* Cd(CH₄N₂S)₂(SCN)₂·2H₂O (P1̄), nitrogen monovacancy (V(N)): DFT-HSE06 (-2/-3) level relative to the valence band maximum 3.74 eV, (-2/-3) level's depth below the conduction band minimum 0.99 eV
* CaP₄ (P2₁/c), (001) surface plane, Ca termination above P and, on the other side, P termination above P and P: DFT-r2SCAN average surface energy 0.78 J m-2, average isotropic surface stress (positive = tensile) -0.7 N/m
* C₂H₄CuN₈O₂ (P1̄), (100) surface plane, H termination above 2 N: r2SCAN+rVV10 average surface stress (fxx + fyy)/2 (positive in tension) 0.1 N/m
* Pr₂AlGe₆ (C2/m), (110) surface plane, Ge termination above Pr: DFT-r2SCAN work function Φ 3.7 eV
* MgGeTeO₆ (P3̄1c), magnesium on the germanium site (Mg(Ge)): r2SCAN with HSE06 band edges zero-phonon line for electron capture in charge state -1 2.28 eV, Franck-Condon shift dFC for capture of an electron by a center of charge -1 1.29 eV, mean energy of the phonons coupled to electron capture by a center of charge -1 61 meV, Huang–Rhys factor (lower bound) for electron capture in the -1 charge state 21.1, classical electron capture barrier ΔEb (initial charge -1) 0.19 eV, luminescence band maximum for radiative capture of an electron by the defect with charge -1 1.00 eV
* ordered In₀.₅Ga₁.₅O₃ (Cm), oxygen monovacancy (V(O)), 2a position (0.31, 0, 0.41), optimal growth conditions for forming this defect: r2SCAN with HSE06 band edges (remark: further charges may be stable; The perfect crystal gains by a distortion that a defect or a carrier set off in another calculation, so it is probably unstable at 0 K, and these numbers are for the undistorted form) formation energy (charge +2, Fermi level at VBM) -4.59 eV, formation energy (charge 0, Fermi level at VBM) 1.39 eV
* BaNi₂Si (Pmmn), magnesium dissolved at low concentration: DFT-r2SCAN (remark: it replaces Si; with a chemical potential of -1.82 eV for the replaced atom) impurity solution energy relative to its pure element 0.55 eV
* Cu₃GeO₂(PO₄)₂ (P2₁/m), neutral copper monovacancy (V(Cu)), 2a site (0, 0, 0), Cu-rich conditions: DFT-r2SCAN defect formation enthalpy ΔHf 4.0 eV
* Ba3FeN3 (P63/m), (0001) surface, ending in Ba3FeN3 over Ba3FeN3, from the bulk band edges: DFT-HSE06 CBM depth below vacuum 1.7 eV
* CdBeS₂ (I4̄2d), sulfur on the cadmium site (S(Cd)): r2SCAN with HSE06 band edges (+1/0) level relative to the valence band maximum 0.78 eV, (+1/0) level's depth below the conduction band minimum 2.74 eV, (0/-1) level relative to the valence band maximum 2.12 eV, (0/-1) level's depth below the conduction band minimum 1.40 eV, (-1/-2) level relative to the valence band maximum 2.48 eV, (-1/-2) level's depth below the conduction band minimum 1.05 eV
* (Lu₀.₂₅Dy₀.₇₅)₂O₃ (Ia3̄), random solid solution: DFT-r2SCAN atomic volume 15 A^3/atom
* NiPtO₃ (R3̄), (0001) surface plane, Ni termination above 3 O, from the bulk band edges: DFT-HSE06 VBM depth below vacuum 6.3 eV
* SrBiO₂Br (Cmcm), fluorine atom occupying an oxygen lattice site (F(O)): r2SCAN with HSE06 band edges (remark: further charges may be stable) (+1/0) level relative to the valence band maximum 3.03 eV, (+1/0) level's depth below the conduction band minimum 1.23 eV
* Ba₂GeAs₂ (P2₁/c), (001) surface plane, Ge termination above Ba, from the bulk band edges: DFT-HSE06 CBM depth below vacuum 2.4 eV
* C16H6O8Pb2 (C2/m), N on O's site, site 8j at 0.2 0.19 0.79: r2SCAN+rVV10 with HSE06 band edges unpaired electron number in the q = 0 state 1, unpaired electron number in the q = -1 state 0.00
* La₃Ga₄Al₇ (C2/m), neutral gallium monovacancy (V(Ga)), Wyckoff 4i, x = 0.13, y = 0, z = 0.86, gallium-rich growth: DFT-r2SCAN (remark: ends as Al on Ga's site beside a vacancy of Al) defect formation energy (no ionic relaxation) 1.46 eV